First-principles data

Q: What does r2SCAN give for neutral Vac(Ga) in CrRh₆Ga in P4/mmm (32-atom cell)?
A: The DOS near EF (about ±0.4 eV) is 1.002 states/eV per atom, the spin polarisation of the electronic states near the Fermi level is 20.95 %, the total spin moment ms of the cell is 4.931 μB and the maximum local spin moment is 2.571 μB.

Task: estimate the HSE06+D3(BJ) result for Hf₂ZrSeTe₅ in P3m1.
Answer: DOS near EF (about ±0.4 eV) 0.123 states/eV per atom

Task: estimate the r2SCAN+SOC result for La(Zr) in zirconium monosulfide in P4/nmm (1 in 16).
Answer: DOS near EF (about ±0.4 eV) 0.557 states/eV per atom

Task: estimate the HSE06 result for CeNiB₄ in I4/mmm.
Answer: DOS near EF (about ±0.4 eV) 0.403 states/eV per atom